Calculated properties

Q: What does rev-vdW-DF2 give for CH3CCH on Rh(100) (remark: this method missed its lab check on binding energies)?
A: The harmonic free energy of adsorption at 10 Pa and 200 °C is -2.01 eV, the harmonic free energy of adsorption at 10 Pa and 300 °C is -1.75 eV and the harmonic free energy of adsorption at 10 Pa and 400 °C is -1.48 eV.

Q: What does optB88-vdW//rev-vdW-DF2 give for Ru(dmpd)2 adsorbed on Ru(10-11) (dmpd: 2,4-dimethylpentadienyl) (remark: the same calculation in rev-vdW-DF2 missed its lab check on binding energies)?
A: The harmonic free energy of adsorption at 10 Pa and 200 °C is -0.52 eV, the harmonic free energy of adsorption at 10 Pa and 300 °C is -0.24 eV and the harmonic free energy of adsorption at 10 Pa and 400 °C is 0.04 eV.